Computed values

β-Ga2O3 (C2/m), Gd on Ga's site, octahedral Ga site, neutral, averaged over directions by HSE06 (partly with r²SCAN force constants) + T-matrix and Boltzmann transport (remark: the same calculation in r2SCAN missed its lab check) → κ_L at 300 K with 1 × 10¹⁷ defects/cm³ 16.2 W/mK, lattice thermal conductivity at 300 K for a defect concentration of 1 × 10¹⁸ cm⁻³ 16.1 W/mK, k_L (300 K, defect conc. 1e19 cm⁻³) 15.4 W/mK, lattice thermal conductivity (LTC) with 1 × 10^20 defects/cm^3 at T = 300 K 12.3 W/mK, lattice thermal conductivity κ_L (300 K, 1e21 defects/cm³) 6.81 W/mK
ZnInGaO4 (R3m), interstitial H, ordered model, charge +1, no free-carrier scattering, 1e20 defects/cm³ by HSE06 (partly with r²SCAN force constants) + T-matrix and Boltzmann transport (remark: the same calculation in r2SCAN missed its lab check on dopants that give free carriers; the defect's scattering is probably a little low; the real, disordered material conducts heat much less well; rough, as an atom is too loosely held to be harmonic) → κ_ph(300 K) along c 14.0 W/mK